We ran r²SCAN molecular dynamics on the recoil ejection of GaCl3 from the surface of (110)-oriented GaAs with 8.9 × 10¹⁴ chlorine atoms/cm² added to its bare surface (0.6829 eV center-of-mass recoil of GaCl₃ along the outward normal, with its Ga atom 1.78 Å below the highest atom and 1 Ga-Cl bond to the substrate, cell area 1.35 nm², T = 0 K, one trajectory) and found that its sphere-integrated magnetic moment on the GaCl₃ fragment after 60.88 fs is 0.00 μ_B, its sphere-integrated magnetic moment on the GaCl₃ fragment after 136.79 fs is 0.00 μ_B, its sphere-integrated magnetic moment on the GaCl₃ fragment after 226.1 fs is 0.00 μ_B, its sphere-integrated magnetic moment on the GaCl₃ fragment after 333.27 fs is 0.00 μ_B and its sphere-integrated magnetic moment on the GaCl₃ fragment after 471.7 fs is 0.00 μ_B.